rhombohedral Be3 Se5 Zn2 in R3m; r2SCAN meta-GGA; static dielectric constant 8